DFT results

[LDA] orthorhombic AgHS [Ama2], (110) face, 10.8 Å thick film (remark: doubtful: it includes the strain energy of another functional's geometry): surface energy per unit area = 0.26 J/m^2
[GGA-PBEsol] orthorhombic Sr₂Zn₄AlSn₃ [C222]: electronic DOS in a window of about ±0.4 eV centered on the Fermi energy = 0.249 states/eV per atom